With r2SCAN ΔSCF on r2SCAN+rVV10 geometries, we obtain for an Al atom (bonded to 3 C) of gaseous triisopropylaluminium (Al(iPr)3) (isolated molecular species) (remark: its lab check passed, but lacked some of these elements) an aluminum 2p3/2 core-electron binding energy shift (ΔCEBE) from Al bonded to 3 Cl in gaseous AlCl3 of -3.98 eV, an initial-state contribution to the aluminum 2p3/2 chemical shift from aluminum with 3 bonded chlorine neighbours in AlCl3 vapour of -3.58 eV and a final-state contribution to the Al 2p3/2 core-level shift relative to Al bonded to 3 Cl in gas-phase AlCl3 of -0.40 eV. Calculations on Ni3Si (Pm-3m) with DFT-r2SCAN yield a lattice constant a of 3.4641 Å. As measured, it has a = 3.5 Å (L1_2). Calculations on an O atom (neighbours Ga at 1.98 Å (which has 5 O), In at 2.16 Å (4 O), In at 2.22 Å (6 O), In at 2.32 Å (6 O)) in non-crystalline InGaZnO4 formed by cooling at 3 kelvin per picosecond (lower-energy rearrangement of defect-free quenched sample 2, with a broadening of 1 eV, photon energies calibrated to the peak measured for ZnO) with r2SCAN with a full core hole (remark: such values missed their lab check; a learned potential made the glass) yield an oxygen K-edge XAS onset (0.25 Mb cross-section threshold) of 531.97 eV, an O K-edge XAS centroid (528–548 eV) of 538.06 eV, an oxygen K-edge absorption peak energy (1st of 3 peaks) of 533.5 eV, a position of the 2nd of 3 oxygen K-edge absorption peaks of 535.2 eV and a position of the 3rd of 3 oxygen K-edge X-ray absorption peaks of 537.4 eV. Calculations on *SiHF2 → *SiHF + *F on CoSi2(111) (Si-terminated) with harmonic transition-state theory on r2SCAN+rVV10//rev-vdW-DF2 (remark: the same calculation in rev-vdW-DF2 missed its lab check on barriers) yield a log10(kf/s⁻¹) at 200 °C of 7.6, a log10(kf/s⁻¹) at 300 °C of 8.5, a log10(kf/s⁻¹) at 400 °C of 9.1 and a log10 of the reverse rate constant in s⁻¹ at 300 °C, per site at unit coverages of 9.6. With transition-state theory on HSE06-D3(BJ)//r2SCAN+rVV10, we obtain for the reaction Si3H8(g) + H* → SiH3* + Si2H6(g) (exchange with a surface group; the molecule's Si atom gives one of its own H atoms to the leaving group, and takes the surface's) at a surface Si atom on H-covered Si(111) (1.15 nm² surface cell) (remark: not checked against measurements; a higher saddle may lie on the way) a log10 k (s⁻¹) for barrier crossing from the adsorbed state, 800 °C of 4.4 and a log10 k (s⁻¹) for barrier crossing from the adsorbed state, 1000 °C of 5.7. Calculations on a near-interfacial H_i defect in the SiO2-on-4H-SiC(1-100) structure (distance to interface 2 = 5.6 Å, in a-SiO2, CN(O) = 1 at q = +1, CN(Si) = 1 at q = -1) with DFT-HSE06 (remark: one site in one model; the H stays a proton, with its electrons on the stack's own atoms; this method missed its lab check) yield a 29Si isotropic hyperfine interaction at the main spin-bearing atom, charge state 0 of -1306.2 MHz. With r2SCAN-D4//ωB97X-D3(BJ), we obtain for gaseous TaCl2Br (name: bromodichlorotantalum) (remark: not checked against measurements; a ground state's spin is unsure) a VIE of 7.56 eV, a first adiabatic ionization energy of 7.29 eV, an EA_vert of 1.29 eV and an adiabatic electron affinity Eea of 1.47 eV. Calculations on gaseous Ti(OEt)3⁺ (cation of: triethoxotitanium) with ωB97M-V//ωB97X-D3(BJ) yield a 2S+1 (ground state) of 1. Calculations on an O-O dimer formed by self-trapped holes (peroxide, defect charge +2) in an amorphous oxide with cation ratio In:Ga:Zn = 1:1:4 (average over VBM sites, EF at the CBM, referenced to the pristine film) with DD-PBE0 (remark: a learned potential made the glass; not checked against measurements, and a related check on crystals missed) yield a formation energy in charge state +2 of 4.22 eV. Calculations on the reaction Ru(tmm)(CO)2* + H2 → Ru(tmm)(CO)2(H2) (which leaves the surface) on amorphous Si3N4 with 4.3 NH2 and 4.3 NH per nm², carrying the product of Ru(tmm)(CO)3 → Ru(tmm)(CO)2* + CO (1.16 nm² cell, gas at 10 Pa) with transition-state theory on rev-vdW-DF2//r2SCAN+rVV10 (remark: not checked against measurements; its edge-sharing tetrahedra may be unusually reactive; one patch of a glass that a learned potential made; the slab has a lower form) yield an Arrhenius activation energy for desorption of the gaseous product at 250 °C of 0.50 eV and a base-10 logarithm of the product desorption rate constant in s⁻¹ at 250 °C of 13.0. Calculations on the gas-phase reaction SiBr3I → SiBr2I + Br with a collision-limit estimate on r2SCAN-D4//PBE0-D3(BJ) with Lindemann falloff (remark: not checked against measurements) yield a log k upper limit (base 10, k in s⁻¹) at 300 °C and 100 Pa N2 of -15.1. With rev-vdW-DF2, we obtain for the O adatom on the Al-terminated Al3Ti(110) surface (1.4 oxygen atoms per square nanometre, energetically most favourable site) a maximum host-atom displacement of 0.18 Å and a lattice distortion energy of the host of 0.24 eV. Calculations on CH3F adsorbed on Si-terminated tetragonal WSi2(112) with optB88-vdW//rev-vdW-DF2 (remark: the same calculation in rev-vdW-DF2 missed its lab check) yield a ΔE_ads (negative for stable adsorption) of -0.26 eV and a ΔEf (vs. CH4(g), HF(g), H2(g)) of 0.81 eV. With DFT-r2SCAN, we obtain for Ag on Nb's site in Nb (Im-3m) (remark: the same calculation in PBEsol missed its lab check) a defect relaxation volume of -1.1 Å3, a slope of the defect formation energy versus biaxial strain in the (110) plane (tensile positive) of 5 meV/% and a strain coefficient of the formation energy for uniaxial stress along [100], tension positive of 4 meV/%. Calculations on InGaZnO4 (R3m) containing 1.4×10²¹ cm⁻³ of Sn_In defects (11.1% of In sites) (crystalline, Ga and Zn in distinct layers, ordered neutral dopants, lattice constants fixed at pristine r2SCAN values, SOC neglected) with TASK on r2SCAN geometries (remark: the same calculation in HSE06 missed its lab check) yield a calculated doped-minus-undoped band gap difference using the host-like band edges of -0.193 eV. With r2SCAN+rVV10, we obtain for the NiAl(110) surface carrying 4.3 adsorbed bromine atoms per nm², with no adsorbates beforehand (0.92 nm² surface cell) an initial mean Bader charge of surface Al later bonded to 1 added Br of 1.51 e, an avg. Bader partial charge, surface Al carrying 1 added Br, after modification of 1.82 e, a ⟨d(Al–Ni)⟩ of the intact back bonds before modification for surface Al bonded to 1 of the added Br atoms of 2.508 Å and a mean d(Al–Ni) of intact back bonds, post-modification, surface Al with 1 added Br of 2.477 Å.